First-principles data

optB88-vdW//rev-vdW-DF2 predicts that the reaction Al(CH3CH(CH2)CH3)2Cl* → Al(CH3CH(CH2)CH3)Cl* + CH3CH(CH2)CH3* on Al-terminated RuAl(100) (remark: the same calculation in rev-vdW-DF2 missed its lab check) has a barrier height from the adsorbed reactant to the transition state of 0.76 eV and a transition-state energy relative to the gas-phase reactant of -1.36 eV.

rev-vdW-DF2 predicts that SiHI adsorbate on the silicon-terminated (112) face of tetragonal-phase WSi2 has a shortest silicon-silicon bond from adsorbate to surface of 2.27 Å, a shortest adsorbate-to-substrate Si–W bond distance of 2.56 Å, a r(Si–H) within the adsorbate of 1.50 Å and a r(Si–I) within the adsorbate of 2.51 Å.

PBE0-D3(BJ) gives the gas-phase reaction B(OtBu)3 + H2S → B(OtBu)2(SH) + tBuOH an imaginary frequency of the transition state (absolute value) of 566 cm^-1, a S···H separation in the TS structure for the bond undergoing scission of 1.771 Å, a B···O separation in the TS structure for the bond undergoing scission of 1.524 Å, an O-H distance of the forming bond at the TS of 1.100 Å and a B-S distance of the forming bond at the TS of 2.427 Å.

ωB97M-V//ωB97X-D3(BJ) predicts that O atom loss from gas-phase CF3CO⁻ to give CF3C⁻ (parent molecule: trifluoroacetyl radical) (remark: not checked against measurements) has an energy of dissociation at 0 K of 7.10 eV.

DFT (r2SCAN) predicts that wurtzite AlN with Lu on 8.33% of the cation sites ((0001) film at +1% biaxial strain, one quasi-random Al44Lu4N48 cell, lowest unconstrained path found for polarization reversal in 48 formula units) (remark: not checked against measurements) has a polarization switching barrier of 73.6 meV per formula unit.

ωB97X-D3(BJ) gives gaseous HfCpH⁺ (doublet, cation of: (cyclopentadienyl)hydridohafnium) a shortest distance from the central hafnium atom to a ligand carbon atom of 2.389 Å, a longest center-to-ligand Hf–C distance of 2.442 Å, a Hf(center)–H(ligand) distance of 1.813 Å and a Cnt–Hf–H angle (Cnt = cyclopentadienyl centroid) of 105 deg.

rev-vdW-DF2 gives an overlayer of NO on Si-terminated TaSi2(10-12) (1.53 nm² cell) (remark: the surface itself rearranges) a WF at 0.7 per nm² of 4.99 eV, a layer-averaged Bader charge of the adsorbates at a surface density of 0.7 nm⁻² of -1.74 e, a WF at 2.6 per nm² of 5.05 eV, a layer-averaged Bader charge of the adsorbates at a surface density of 2.6 nm⁻² of -1.83 e, a WF at 3.9 per nm² of 5.26 eV and a layer-averaged Bader charge of the adsorbates at a surface density of 3.9 nm⁻² of -1.87 e.

transition-state theory with Eckart tunneling on PW6B95-D3(BJ)//ωB97X-D3(BJ) gives the gas-phase protolysis Ru(C2H5)Cp(CO)2 + HI → RuCpI(CO)2 + C2H6 (remark: the same calculation in ωB97M-V missed its lab check on rates) a log10 rate constant (cm3 molecule-1 s-1, 100 °C, high-P limit) of -22.1, a log10 rate constant (cm3 molecule-1 s-1, 200 °C, high-P limit) of -20.4, a log10 rate constant (cm3 molecule-1 s-1, 300 °C, high-P limit) of -19.3 and a log10 rate constant (cm3 molecule-1 s-1, 400 °C, high-P limit) of -18.4.

hybrid DFT (HSE06) predicts that tetragonal YIrSi3 [No. 107] (r2SCAN structure) has a vF (Fermi-surface average) of 8.10 ×10⁵ m/s.

one-shot HSE06 on r2SCAN+rVV10 orbitals and geometries gives an unsupported 6-cation-layer HfO2 (001) slab cleaved from the tetragonal P42/nmc phase (indexed on a 3.6 × 3.6 × 5.2 Å cell, in-plane lattice relaxed, with areas as cut, bare) (remark: not checked against measurements) a polymorph energy of the bulk from which the slab was cut, measured from the monoclinic (P21/c) bulk of 155.5 meV per cation.

scalar-relativistic r2SCAN predicts that an isolated neutral S–I atom pair (lowest electronic state found, head-on collision, by centre-of-mass energy) (remark: not checked against measurements) has a closest-approach distance at 1000 eV of 0.583 Å and a closest-approach distance at 3000 eV of 0.3912 Å.

RPBE predicts that copper at the coincidence-lattice interface of iridium (111) with the nitrogen-terminated (111) face of TiN (one solute atom per 1.02 nm², matched at 16:13 surface cells, rotated by 13.9°, TiN strained by 0.8% and 0.8%) (remark: the same calculation in r2SCAN missed its lab check; an idealized interface, with no sites tried inside the TiN) has a Rice-Wang strengthening energy per solute atom (positive = strengthening, negative = embrittling), solute remaining on the TiN surface of 0.43 eV.

DFT-PBEsol gives A15 Mo3Al (r2SCAN structure) a vF (Fermi-surface average) of 5.02 ×10⁵ m/s.

scalar-relativistic MP2 gives an isolated neutral Mn–Xe atom pair (lowest electronic state found, relative to the separate atoms) (remark: not checked against measurements) a pair potential V(r) at r = 1 Å of 171.3 eV, a pair potential V(r) at r = 1.1 Å of 111.6 eV, a pair potential V(r) at r = 1.2 Å of 75.69 eV, a pair potential V(r) at r = 1.3 Å of 51.13 eV, a pair potential V(r) at r = 1.4 Å of 34.65 eV and a pair potential V(r) at r = 1.5 Å of 23.63 eV.

r2SCAN-D4/SMD//B3LYP-D4 gives the acid-hydrolytic rupture of the Si–N linkage of Si(NH2)(OH)2-NHSiH3 (a molecular model of silicon nitride) by H3O⁺ in aqueous media (3 further explicit waters, etchant at 1 mol/L, associative path) (remark: this method missed its lab check) a free energy of the pre-reaction complex with respect to the isolated reactants at 25 °C of -16.3 kJ/mol, a Gibbs free energy change at 25 °C from the separated reactants to transition state 1 (Si-O bond-forming step) of 4.3 kJ/mol, a relative Gibbs energy of intermediate 1 (adduct, 25 °C, separated reactants = 0) of -10.0 kJ/mol, a Gibbs energy ΔG of the 2nd intermediate (addition complex) relative to the infinitely separated reactants at 25 °C of -1.6 kJ/mol, a G(TS3, H transfer) − G(isolated reactants) at 25 °C of -6.4 kJ/mol and a G_rel of the 3rd intermediate (adduct, T = 25 °C, zero at isolated reactants) of -42.0 kJ/mol.

DFT-PBEsol gives a 2-atom Cu cluster on monolayer WS2 (unreacted with the surface) (remark: the same calculation in r2SCAN+rVV10 missed its lab check) an energy of the heaped or upright form less the flat-lying form of -0.08 eV.